Simulation summary

GaI3 adsorbed on hydroxylated α-Al2O3(0001), with 15.3 bridging OH per nm², coverage 0.73 per nm², intact by rev-vdW-DF2//r²SCAN+rVV10 (remark: not checked against measurements; counts from the monomer, though the vapour can be largely dimers) => electronic adsorption energy ΔE_ads, exothermic negative -1.54 eV
m-ZrO2(-111) hydroxylated with 4.5 bridging OH nm⁻², reaction [C4H9S]* + MoCl5 → Cl* + [C4H9S]MoCl4 at a full inhibitor layer of butanethiol (bound by BuSH + OH* → C4H9S* + H2O; 3.0 per nm²), 1.33 nm² cell, gas at 10 Pa by transition-state theory on rev-vdW-DF2//r²SCAN+rVV10 (remark: not checked against measurements; in the adsorbed product the ligand only bridges to the surface; no saddle was found; the products lie above the transition state; with estimated vibrations) => log10 of the net turnover frequency in s⁻¹ at 250 °C, neglecting competing reactions 3.6, log10 of the net turnover frequency in s⁻¹ at 400 °C, neglecting competing reactions 4.1, log10 of the net turnover frequency in s⁻¹ at 550 °C, neglecting competing reactions 4.0
gaseous Ir(MeCp)(CO), name: carbonyl(methylcyclopentadienyl)iridium by B2GP-PLYP-D3(BJ)//ωB97X-D3(BJ) (remark: not checked against measurements; a ground state's spin is unsure) => IP_vert 6.93 eV, first adiabatic ionization energy 6.69 eV, vertical EA 1.44 eV, EA (adiabatic) 1.76 eV
the gas-phase reaction V(NMe2)4 + HF → VF(NMe2)3 + HNMe2 by r²SCAN-D4//PBE0-D3(BJ) (remark: not checked against measurements; the reactants first form a complex; the barrier from the reactants' complex may be much higher) => Δ‡H (one step, 298 K, from separated reactants) -46.9 kJ/mol
cubic W (Im-3m), in shear on (110) along [1-11], other stresses relaxed by r²SCAN => bond length d of the most stretched W–W pair at a shear strain of 17.5% 3.425 Å, bond length d of the most stretched W–W pair at a shear strain of 21% 3.492 Å
aqueous Si–N bond cleavage in SiF3-N(SiH3)2 (Si3N4 cluster model) by H2O with the assistance of NH3, 3 further explicit waters, etchant at 1 mol/L, associative path by ωB97M-V/SMD//B3LYP-D4 (remark: this method missed its lab check) => ΔGPC relative to isolated reactants (T = 25 °C) -64.0 kJ/mol
the reaction MoCpCl2* → MoCpCl* + Cl* on Mo(110) by harmonic transition-state theory on optB88-vdW//rev-vdW-DF2 (remark: the same calculation in rev-vdW-DF2 missed its lab check on barriers; the saddle has no imaginary mode on a rigid slab; the saddle is mainly another motion than the bond's breaking) => 200 °C forward rate constant, log10(k/s⁻¹) 9.8, 300 °C forward rate constant, log10(k/s⁻¹) 10.1, 400 °C forward rate constant, log10(k/s⁻¹) 10.4, log10 of the reverse rate constant in s⁻¹ at 300 °C, per site at unit coverages 4.3
model SiOCH: methylated a-SiO2, 2.8 Si-CH3 nm⁻², 1.4 OH nm⁻², reaction Ru(chd)(CO)3 → Ru(chd)(CO)2* + CO (Ru(chd)(CO)3 = tricarbonyl(1,3-cyclohexadiene)ruthenium) at a full inhibitor layer of acetic acid (bound by AcOH + OH* → C2H3O2* + H2O; 0.7 per nm²), 1.45 nm² cell, gas at 10 Pa by transition-state theory on HSE06-D3(BJ)//r²SCAN+rVV10 (remark: not checked against measurements; one patch of a glass that a learned potential made; the slab may have a lower form; with estimated vibrations) => −kB d ln k_des/d(1/T) of the gaseous product at 250 °C 0.23 eV, 250 °C desorption rate constant of the gaseous product, as log10(k/s⁻¹) 12.4
*CH3N(CH3)CH2CHN(CH3)CH3 + *O → *CH3N(CH3)CH2CN(CH3)CH3 + *OH on Ni(111) by r²SCAN+rVV10//rev-vdW-DF2 (remark: not checked against measurements) => ΔrE for separately adsorbed species -0.22 eV
a-InGaZnO4, Ga atom (bonded to 4 O; 3.49 Å from the defect) at an O vacancy holding one H (charge +1; as H on metal; the missing O was bonded to 1 In, 1 Ga and 1 Zn; nearest metals Ga at 1.8 Å, Zn at 2.1 Å, In at 2.4 Å, Zn at 3.0 Å and Ga at 3.5 Å) by r²SCAN (remark: not checked against measurements; a learned potential made the glass; includes a lasting rearrangement of the glass; without the cell's charged background, about 0.2 eV higher per unit of positive charge; with the core hole its sign may differ) => initial-state Ga 1s core-level binding energy shift relative to the Ga average in the defect-free film -0.37 eV, initial-state gallium 1s core-electron binding energy minus that of the same atom without the defect 0.10 eV
interstitial oxygen in amorphous indium gallium zinc oxide (In:Ga:Zn = 2:3:1), at a site where it rests at charge 0 as a peroxide ion, with O bonded to Ga at 2.11 Å, In at 2.20 Å, In at 2.54 Å, and O bonded to Ga at 2.16 Å, In at 2.17 Å, In at 2.48 Å, Fermi level at the conduction band minimum, against ½O2 by HISS (remark: a learned potential made the glass; not checked against measurements, and a related check on crystals missed; a single hole may be bound too weakly; one site in one model; includes a lasting rearrangement of the glass; a lower form of another sort isn't counted) => E^f (q = -1) -0.46 eV
polar orthorhombic (Pca21) HfO2 with Ga on 12.5% of the cation sites and Ta on 12.5% of the cation sites, stress-free, one quasi-random Hf24Ga4Ta4O64 cell by r²SCAN+rVV10 (remark: not checked against measurements) => mean optical dielectric constant 4.80